Computed values

We ran DFT-HSE06 on substitutional Bi on the Mg site in ordered Mg0.125Zn0.875Se (space group F-43m, #216) (chemically ordered alloy) and found that its minimum Bi–Se interatomic distance in charge state +1 is 2.75 Å, its off-centre displacement of the Bi atom at charge +1 is 0.06 Å, its minimum Bi–Se interatomic distance in charge state 0 is 2.77 Å and its off-centre displacement of the Bi atom at charge 0 is 0.79 Å.